With r2SCANh, we obtain for a thallium atom occupying a cadmium lattice site (site 3 of 4) in Cd4 Mg1 Te6 Zn1 (#156) (substitution level 1/12) (remark: doubtful) a calculated largest energy gap near the Fermi level of 0.662 eV and a total spin moment per cell of 0.997 Bohr magnetons.
Calculations on a (110) slab of Ca1 Ga2 Ni1 (#63) (thickness t = 3.7 Å) with vdW-DF (remark: doubtful) yield a density of states within about 0.2 eV of the Fermi energy of 0.563 states/eV per atom.
With r2SCAN+SOC, we obtain for a titanium atom occupying a rhodium lattice site in L12 TaRh3 (substitution level 1/24) a density of states within about 0.4 eV of the Fermi energy of 0.565 states/eV per atom.
Calculations on Cu1 In1 Sn1 (#216) with PBEsol yield a volume per atom of 21.0 Å3/atom.